Compound	Case	Method	Remark	Result
Si(111), with one H on each top Si atom	etch step (*Si)GeH(OH)2 + H(g) → *Si• + GeH2(OH)2(g) (H• breaking the last Ge-Si back bond, from the Ge side), 1.15 nm² cell	r2SCAN+rVV10	-	change in the cell's outward dipole (after the step, with any gaseous product gone, from the surface before the step) 0.03 e Å
α-cristobalite SiO2(101) slab with 4.9 single Si–OH groups per square nanometer of surface	reaction O-SiH3* + OH → O-SiH2* + H2O (hydrogen abstraction by a radical; following O-H* + SiH3(NiPr2) → O-SiH3* + HNiPr2; the grafted Si is bonded to one O of the surface), 1.63 nm² surface cell	r2SCAN+rVV10	-	change in the cell's outward dipole (after the step, with any gaseous product gone, from the surface before the step) -0.05 e Å
β-Si3N4(0001) (OH: 6.0/nm², NH: 6.0/nm²)	reaction O-H* + AlMe3 → O-AlMe2* + CH4 (first ligand exchange), 1.50 nm² surface cell	r2SCAN+rVV10	-	change in the cell's outward dipole (at the transition state, from the surface before the step) 0.12 e Å; change in the cell's outward dipole (after the step, with any gaseous product gone, from the surface before the step) 0.37 e Å
H-terminated Ge(111) (one H per surface Ge atom)	etch step (*Ge)GeH3 → *GeH + GeH2(g) (GeH2 leaving; once the site has reacted with 2 H2), 1.25 nm² supercell	r2SCAN+rVV10	may include the relief of strain in an etched pit	change in the cell's outward dipole (after the step, with any gaseous product gone, from the surface before the step) 0.03 e Å